First-principles data

Task: estimate the PET-OMat-S (machine-learned potential) result for CoPd (P6₃/mmc).
Answer: ΔH_f 0.09 eV/atom